Calculated properties

Crystal & Symmetry & System & lab value & Theory & Remark & Ionization potential (IP) [eV] \\
\hline
SnSi$_{2}$Ge$_{3}$ (010) & Imm2 & H-capped slab of thickness 18.2 Å & - & DFT (PBEsol) & - & 4.11 \\
ordered W$_{0.5}$Mo$_{0.5}$SSe & Cm & two-dimensional (2D) nanosheet, 1L & - & DFT-LDA & - & 5.81 \\
alpha-cadmium(II) sulfate(100) slab & - & 13.1 Å film & - & r2SCAN+D4 & - & 7.98 \\
ordered In$_{0.75}$Ga$_{0.25}$Se$_{0.75}$S$_{0.25}$ & - & two-dimensional (2D) nanosheet & - & DFT-LDA & doubtful & 5.98 \\
hexagonal GaTe & - & two-dimensional (2D) nanosheet, 2-layer & GaTe (C2/m): ionisation energy = 4.95 eV & PBE+D3 & - & 4.87 \\
wurtzite AlAs (10$\bar{1}$0) & - & 10.5 Å thick & AlAs (F-43m): ionisation energy = 6 eV & revPBE & - & 5.12 \\
ordered LiTa$_{0.5}$Nb$_{0.5}$O$_{3}$ (11$\bar{2}$0) & R$\bar{3}$ & 10.3 Å thick & - & HSE06@PBE & - & 8.19 \\
zinc-blende InN (110) & - & 14.3 Å thick & - & PBE+D3(BJ) & - & 5.16 \\
Ge4H & - & sheet, with Br for the outermost H & - & DFT (PBE) & - & 5.41 \\
wurtzite CuH (10$\bar{1}$0) & - & 7.3 Å thick & - & DFT (PBE) & - & 4.43 \\
In3PAsSb & P3m1 & (11-20) surface, 4.4 Å film & - & PBE+D3(BJ) & - & 5.02 \\
ordered Zr$_{0.5}$Ti$_{0.5}$O$_{2}$ (001) & P2/c & 5.2 Å thick & - & DFT (PBE) & - & 6.26 \\
Mg3ZnO4 & P4/mmm & (110) surface, 4.2 Å film & - & DFT (PBEsol) & - & 4.89 \\
wurtzite SiC (11$\bar{2}$0) & - & H-capped slab of thickness 7.7 Å & - & HSE06@PBE & - & 5.74 \\
ordered In$_{0.5}$Al$_{0.5}$P (010) & Pmc2$_{1}$ & 13.8 Å thick & - & HSE06@PBE & doubtful: the step to a band edge, which was taken from another method's bands, may not hold here & 5.78 \\
antifluorite Rb2Se & Fm-3m & (111) surface, 9.2 Å film & - & DFT (PBE) & - & 3.02 \\